DFT results

CuGaS<sub>2</sub> (Cm, No. 8) by r2SCAN => ΔE for S(s) release 1.25 eV/atom, first-stage gravimetric sulfur release capacity 21.7 %
Li2HfS3 (C2/m) by r²SCAN+rVV10 => ΔE for S(s) release 2.47 eV/atom, first-stage gravimetric sulfur release capacity 11.1 %
Cu<sub>2</sub>SiS<sub>3</sub> (Cmc2<sub>1</sub>, No. 36) by r2SCAN => ΔE for S(s) release 1.00 eV/atom, first-stage gravimetric sulfur release capacity 26.4 %
ordered ThSe<sub>0.5</sub>S<sub>1.5</sub> (P2<sub>1</sub>/m, No. 11) by rev-vdW-DF2 (remark: the crystal is unstable) => ΔE for S(s) release 2.12 eV/atom